DFT results

Crystal; Space group; Functional; E_form [eV per atom]
PtCs2I4Br2; I4/mmm, #139; r2SCAN+rVV10; -1.1